Simulation summary

Q: What does rev-vdW-DF2//r²SCAN+rVV10 give for RuO4 adsorbed on a full inhibitor layer of methanesulfonic acid (bound by MeSO3H + OH* → CH3SO3* + H2O; 3.4 per nm²) on amorphous SiO2 surface with an OH density of 4.1 nm⁻² (1.45 nm² cell) (remark: not checked against measurements; one patch of a glass that a learned potential made; the slab has a lower form)?
A: The molecular adsorption energy (negative if bound) is -0.40 eV.